Compound  Space group  System  Theory  Remark  ω$_{max}$(Γ) [1/cm]
Ca$_{2}$HFCl$_{2}$  P$\bar{4}$m2  -  HSE12  without LO-TO splitting  964
Hg3ZnTe4  Pm  -2.4% uniaxial strain along [100]  DFT (r2SCAN)  without LO-TO splitting  174
AsSeCl  P3m1  -  PET-OMat-S+D3(BJ) (machine-learned potential)  without LO-TO splitting  282
ordered PtSi$_{0.5}$Ge$_{1.5}$  P3m1  on the lattice of Sn2SiGe3  DFT (r2SCAN)  doubtful: a control may not isolate what it is meant to, or may not be quite as described; without LO-TO splitting  336